DFT (PBEsol) run on AlRu7 (Fm-3m) (remark: doubtful) finished: D(E) averaged from about 0.2 eV below to about 0.2 eV above EF = 1.138 states/eV per atom
rMS-RPBEl run on TlPd2Pt (P4/mmm) finished: D(E) averaged from about 0.2 eV below to about 0.2 eV above EF = 0.881 states/eV per atom, avg. Fermi velocity vF = 3.305 10⁵ m/s
r2SCAN meta-GGA run on CoY3O (P4/mbm) finished: D(E) averaged from about 0.2 eV below to about 0.2 eV above EF = 0.696 states/eV per atom
rMS-RPBEl run on AlTaGe (Cmcm) finished: D(E) averaged from about 0.2 eV below to about 0.2 eV above EF = 0.273 states/eV per atom
DFT (PBEsol) run on Nb6Ti (I4/mmm) finished: D(E) averaged from about 0.2 eV below to about 0.2 eV above EF = 1.648 states/eV per atom
DFT-LDA run on Cr5V3 (Im-3m) finished: D(E) averaged from about 0.2 eV below to about 0.2 eV above EF = 0.600 states/eV per atom
HSE06 hybrid DFT run on Au6LuY (Pmm2) finished: D(E) averaged from about 0.2 eV below to about 0.2 eV above EF = 0.295 states/eV per atom
DFT-LDA run on Fe3Pd5 (P4/mmm), -2.4% uniaxial strain along [100] finished: D(E) averaged from about 0.2 eV below to about 0.2 eV above EF = 0.728 states/eV per atom, spin polarization near the Fermi level = -46.82 %, largest local spin magnetic moment μ_spin = 2.906 Bohr magnetons
r2SCAN meta-GGA run on CoPt3GeSi3 (Pm), -2.4% biaxial strain in the (010) plane finished: D(E) averaged from about 0.2 eV below to about 0.2 eV above EF = 0.249 states/eV per atom, ΔE vs. the undeformed cell = 14.51 meV/atom, average in-plane stress (σxx + σyy)/2 (tensile > 0) = -6.732 GPa
r2SCAN meta-GGA run on ZnCuO2 (P3m1) finished: D(E) averaged from about 0.2 eV below to about 0.2 eV above EF = 0.665 states/eV per atom, avg. Fermi velocity vF = 2.213 10⁵ m/s
r2SCAN meta-GGA run on RhNb2Ta3 (P4/mmm), (001) in-plane biaxial strain of +0.75% finished: D(E) averaged from about 0.2 eV below to about 0.2 eV above EF = 0.799 states/eV per atom, ΔE vs. the undeformed cell = 1.732 meV/atom, average in-plane stress (σxx + σyy)/2 (tensile > 0) = 2.330 GPa
r2SCAN meta-GGA run on Co2Se3 (P21/m) finished: D(E) averaged from about 0.2 eV below to about 0.2 eV above EF = 0.364 states/eV per atom
WC run on Hf3Rh4Ni (P4/mmm) (remark: doubtful: the average over energy may be far from the value at the Fermi level itself, and can even change the other way) finished: D(E) averaged from about 0.2 eV below to about 0.2 eV above EF = 0.416 states/eV per atom
r2SCAN meta-GGA run on Al3Pd2Y (P6/mmm) finished: D(E) averaged from about 0.2 eV below to about 0.2 eV above EF = 0.397 states/eV per atom
BEEF-vdW run on Cu4MnS5 (I-4), (001) in-plane biaxial strain of -1% finished: D(E) averaged from about 0.2 eV below to about 0.2 eV above EF = 0.494 states/eV per atom, spin polarization near the Fermi level = 32.57 %, largest local spin magnetic moment μ_spin = 1.810 Bohr magnetons
vdW-DF2 run on Fe2ReSi3 (Cmmm), lattice parameters set to MnFe2Si3 values finished: D(E) averaged from about 0.2 eV below to about 0.2 eV above EF = 0.724 states/eV per atom, spin polarization near the Fermi level = -17.04 %, largest local spin magnetic moment μ_spin = 1.357 Bohr magnetons
r2SCAN meta-GGA run on InAu3Cu3Ag (P-6m2), at a pressure of 6 GPa finished: D(E) averaged from about 0.2 eV below to about 0.2 eV above EF = 0.212 states/eV per atom
r2SCAN+SOC run on UAl2 (Fd-3m) finished: D(E) averaged from about 0.2 eV below to about 0.2 eV above EF = 1.309 states/eV per atom, largest local spin magnetic moment μ_spin = 2.291 Bohr magnetons, largest magnitude of the atomic orbital moment μL = 1.751 Bohr magnetons
optB88-vdW run on SnAg2Ni5 (I4/mmm), lattice parameters set to Ni5Cu2Sn values finished: D(E) averaged from about 0.2 eV below to about 0.2 eV above EF = 0.841 states/eV per atom
GAM run on CrMo2W2N5 (P3m1), under uniaxial strain of +1.5% in the [0001] direction, other dimensions fixed finished: D(E) averaged from about 0.2 eV below to about 0.2 eV above EF = 0.740 states/eV per atom, ΔE vs. the undeformed cell = 3.934 meV/atom, σ (uniaxial, tension positive) = 9.081 GPa
optB86b-vdW run on NiCe (Pm-3m) finished: D(E) averaged from about 0.2 eV below to about 0.2 eV above EF = 2.810 states/eV per atom, avg. Fermi velocity vF = 1.697 10⁵ m/s, total energy with respect to the Cmcm structure = 78.09 meV/atom
DFT-LDA run on ZnPbSbF (P4/nmm) finished: D(E) averaged from about 0.2 eV below to about 0.2 eV above EF = 0.180 states/eV per atom
DFT (PBEsol) run on Heusler SnCuNi2, under uniaxial strain of +1.5% in the [001] direction, other dimensions fixed finished: D(E) averaged from about 0.2 eV below to about 0.2 eV above EF = 0.549 states/eV per atom, avg. Fermi velocity vF = 6.126 10⁵ m/s, ΔE vs. the undeformed cell = 1.432 meV/atom, σ (uniaxial, tension positive) = 2.457 GPa
r2SCAN meta-GGA run on GaVSe2 (R-3m) finished: D(E) averaged from about 0.2 eV below to about 0.2 eV above EF = 0.555 states/eV per atom, avg. Fermi velocity vF = 4.318 10⁵ m/s